Computed values

With DFT-LDA, we obtain for tetragonal AgCo [P4/nmm, tetragonal] a bulk modulus of 171 GPa.